aluminum nitride, missing N atom paired with a Be substitutional on Al (VN–BeAl), charge -1, spin 1/2, about Cs symmetry, nucleus: Al with 3 N at 1.90 to 1.91 Å, with the most spin | HSE06 hybrid DFT (remark: the isotropic part lacks core polarization) | isotropic ²⁷Al hyperfine coupling a: 451 MHz | axial ²⁷Al hyperfine coupling b (A∥ = a + 2b): 24.5 MHz